Computed values

rhombohedral In3AlSb2As2 (R3m, #160) (+2.4% (0001) biaxial strain, out-of-plane dimension fixed) was studied in PBEsol, where its lowest ω_opt(Γ) (< 0 if imaginary) equals 30.09 1/cm.
monoclinic RaS2 (C2/c, #15) (+1.6% isotropic strain within the (001) plane) was studied in PBEsol, where its calculated lowest direct bandgap equals 1.648 eV.
Within MACE-MPA-0 (machine-learned potential), Ag2CdGeS4 (I-4) (+2.25% biaxial strain in the (001) plane) is found to have a lowest ω_opt(Γ) (< 0 if imaginary) of 33.17 1/cm.
Within MS2, cubic Mg2NiAu (Fm-3m, #225) is found to have a formation energy from the elements of -0.31 eV atom⁻¹.
Within HSE06, orthorhombic PbCd4Se5 (Imm2, #44) is found to have a calculated lowest direct bandgap of 2.211 eV.
MgY2Rh (P4/mmm) was studied in MACE-MPA-0 (machine-learned potential), where its lowest ω_opt(Γ) (< 0 if imaginary) equals 76.73 1/cm.
Nb4S5Se3 (Cm) (on the lattice of Mo4S5Se3) was studied in r2SCAN+D3(BJ), where its average nearest-neighbor distance equals 2.462 Å and its average distance from the Nb site to its 6 nearest neighbors equals 2.484 Å.
Within PBEsol, orthorhombic Ga2SSe2 (Imm2, #44) (+1% isotropic strain within the (001) plane) is found to have a strain energy of 0.900 meV/atom and a half-trace of the in-plane stress tensor (compression negative) of 0.734 GPa.
Within HSE06, IrPd (P-6m2) is found to have a density of states N(E) averaged over approximately EF ± 0.2 eV of 1.173 states/eV per atom.
Within rVV10, trigonal NbWSe2Te2 (P3m1, #156) (remark: without LO-TO splitting) is found to have a top zone-centre optical mode of 272 1/cm.
Within r²SCAN, trigonal Hf2N2S (P-3m1, #164) ([0001] axis strained uniaxially by +1.5%) is found to have a unit-cell edge length a of 3.558 Å, a lattice parameter c of 6.496 Å, a mass per unit volume of 9.725 g/cc, an average nearest-neighbor distance of 2.246 Å, a minimum distance from S to its nearest neighbors of 2.819 Å and a maximum first-shell S–neighbour separation r_max of 3.146 Å.
Within r²SCAN, orthorhombic W2V2CN3 (Cmmm, #65) (lattice fixed to that of Ti2V2CN3) is found to have a density of states N(E) averaged over approximately EF ± 0.2 eV of 0.671 states/eV per atom.
Within PET-MAD-S 1.6 (machine-learned potential), monoclinic Ba2CaSnSeS3 (Pm, #6) is found to have a formation energy from the elements of -1.89 eV atom⁻¹.
rhombohedral Sc2GeSe (R-3m, #166) was studied in PBEsol, where its ρph(300 K) in the ab plane equals 22.02 μΩ·cm, its c-axis ρe-ph at 300 K equals 25.82 μΩ·cm, its electron-phonon coupling strength λ equals 0.162 and its electronic mean free path ℓ at 300 K equals 14.78 nm.
Within r²SCAN, Na2PbOTe (P4/mmm) (on the lattice of Na2CdOTe) is found to have an optical reflectivity at a wavelength of 589 nm of 32.55 %, an imaginary refractive index (589 nm) of 1.199 and a RI at 193 nm of 1.593.
Within PET-OMat-S (machine-learned potential), tetragonal YRu2Sb2 (I4/mmm, #139) is found to have a lowest ω_opt(Γ) (< 0 if imaginary) of 80.71 1/cm.